{"formula": "amorphous InGaZnO4 (a-InGaZnO4)", "case": "O atom (bonded to 1 Ga and 2 Zn; 3.00 Å from the defect) at interstitial H (charge -1; as H on metal; nearest metals Zn at 1.7 Å, Ga at 1.7 Å, Zn at 2.7 Å, Ga at 3.2 Å and Ga at 3.2 Å)", "xc": "r2SCAN meta-GGA", "remark": "not checked against measurements; a learned potential made the glass; usually not the lowest form at this charge; without the cell's charged background, about 0.2 eV higher per unit of positive charge; with the core hole its sign may differ", "initial-state O 1s binding-energy shift (relative to its element's mean in the defect-free film) [eV]": -0.05, "initial-state O 1s binding-energy shift (relative to the same atom without the defect) [eV]": -0.19}